First-principles data

single Ga atom adsorbed on Si(111) with a monolayer of H (one atop each top-layer Si atom) by HSE06+D3(BJ)//r²SCAN+rVV10 (remark: the same calculation in r2SCAN+rVV10 missed its lab check on metal adatoms; D3's coefficients switch near this geometry; the program warned about an electronic state) -> energy of adsorption from the free atom (negative for stable adsorption) -0.928 eV
single W adatom on Au-substituted Ta(110) (Au in 1/4 of the top layer) by r²SCAN+rVV10 (remark: this method missed its lab check on metal adatoms; the added element's arrangement is assumed) -> energy of adsorption from the free atom (negative for stable adsorption) -6.165 eV